MgRh2Ga4 [P42/mnm] was studied in DFT-r2SCAN, where its number of 4d electrons per rhodium atom in filled states equals 8.5, its occupied Rh 4d band center relative to the Fermi level equals -2.89 eV, its number of 4s electrons per gallium atom in filled states equals 1.1, its occupied Ga 4s band center relative to the Fermi level equals -6.45 eV, its number of 4p electrons per gallium atom in filled states equals 2.1 and its occupied Ga 4p band center relative to the Fermi level equals -3.92 eV.
Within DFT-r2SCAN, tetragonal LaYIr2B2N2 [P4mm] is found to have a number of 5d electrons per iridium atom in filled states of 7.9, an occupied Ir 5d band center relative to the Fermi level of -3.37 eV, a number of 2p electrons per boron atom in filled states of 2.2, an occupied B 2p band center relative to the Fermi level of -4.94 eV, a number of 2p electrons per nitrogen atom in filled states of 4.0 and an occupied N 2p band center relative to the Fermi level of -3.87 eV.
Within DFT-r2SCAN, tetragonal GdYZn2As2O2 [P4mm] is found to have a number of 5d electrons per gadolinium atom in filled states of 1.4, a VBM-referenced center of mass of the occupied Gd 5d partial DOS of -4.48 eV, a number of 4f electrons per gadolinium atom in filled states of 7.1, a VBM-referenced center of mass of the occupied Gd 4f partial DOS of -4.91 eV, a number of 4d electrons per yttrium atom in filled states of 1.3 and a VBM-referenced center of mass of the occupied Y 4d partial DOS of -4.51 eV.
rhombohedral ThPu2C2 [R-3m] was studied in DFT-r2SCAN, where its number of 2p electrons per carbon atom in filled states equals 3.0 and its occupied C 2p band center relative to the Fermi level equals -2.17 eV.
Within DFT-r2SCAN, hexagonal Ta4InC2As [P-6m2] is found to have a number of 5d electrons per tantalum atom in filled states of 4.0, an occupied Ta 5d band center relative to the Fermi level of -3.81 eV, a number of 5s electrons per indium atom in filled states of 1.1, an occupied In 5s band center relative to the Fermi level of -6.30 eV, a number of 5p electrons per indium atom in filled states of 2.2 and an occupied In 5p band center relative to the Fermi level of -3.58 eV.
Within DFT-r2SCAN, chalcopyrite BeSiAs2 is found to have a number of 3p electrons per silicon atom in filled states of 2.4, a number of 4s electrons per arsenic atom in filled states of 1.4, a VBM-referenced center of mass of the occupied As 4s partial DOS of -11.24 eV, a number of 4p electrons per arsenic atom in filled states of 3.6 and a VBM-referenced center of mass of the occupied As 4p partial DOS of -3.28 eV.
Na5YMo4O16 [I41/a] was studied in DFT-r2SCAN, where its number of 4d electrons per yttrium atom in filled states equals 1.1, its VBM-referenced center of mass of the occupied Y 4d partial DOS equals -2.76 eV, its number of 4d electrons per molybdenum atom in filled states equals 3.4, its VBM-referenced center of mass of the occupied Mo 4d partial DOS equals -3.58 eV, its number of 2p electrons per oxygen atom in filled states equals 4.8 and its VBM-referenced center of mass of the occupied O 2p partial DOS equals -1.84 eV.
hexagonal Cr4GeC2S [P-6m2] was studied in DFT-r2SCAN, where its number of 3d electrons per chromium atom in filled states equals 4.9, its occupied Cr 3d band center relative to the Fermi level equals -2.82 eV, its number of 4s electrons per germanium atom in filled states equals 1.5, its occupied Ge 4s band center relative to the Fermi level equals -8.79 eV, its number of 4p electrons per germanium atom in filled states equals 2.8 and its occupied Ge 4p band center relative to the Fermi level equals -3.37 eV.
cubic ZrFe [Pm-3m] was studied in DFT-r2SCAN, where its number of 4d electrons per zirconium atom in filled states equals 3.2, its occupied Zr 4d band center relative to the Fermi level equals -2.09 eV, its number of 3d electrons per iron atom in filled states equals 6.9 and its occupied Fe 3d band center relative to the Fermi level equals -1.56 eV.
monoclinic C24H14 [P21/c] was studied in r2SCAN+rVV10, where its number of 2p electrons per carbon atom in filled states equals 3.0, its VBM-referenced center of mass of the occupied C 2p partial DOS equals -6.27 eV, its number of 1s electrons per hydrogen atom in filled states equals 0.7 and its VBM-referenced center of mass of the occupied H 1s partial DOS equals -6.76 eV.
Within DFT-r2SCAN, orthorhombic Ni2Ge [Pmmn] is found to have a number of 3d electrons per nickel atom in filled states of 8.9, an occupied Ni 3d band center relative to the Fermi level of -1.95 eV, a number of 4s electrons per germanium atom in filled states of 1.5, an occupied Ge 4s band center relative to the Fermi level of -9.81 eV, a number of 4p electrons per germanium atom in filled states of 3.1 and an occupied Ge 4p band center relative to the Fermi level of -4.64 eV.
Within DFT-r2SCAN, rhombohedral Au4SnP10 [R3m] is found to have a number of 5d electrons per gold atom in filled states of 9.6, an occupied Au 5d band center relative to the Fermi level of -5.00 eV, a number of 5s electrons per tin atom in filled states of 1.6, an occupied Sn 5s band center relative to the Fermi level of -7.71 eV, a number of 5p electrons per tin atom in filled states of 2.4 and an occupied Sn 5p band center relative to the Fermi level of -4.24 eV.